gaseous VO(OEt)3, name: triethoxooxovanadium by ωB97X-D3(BJ) => net atomic charge of vanadium in the Hirshfeld scheme 0.60 e, Hirshfeld partial charge on the terminal oxygen bound to the central vanadium -0.31 e, Hirshfeld charge per ethoxo ligand -0.10 e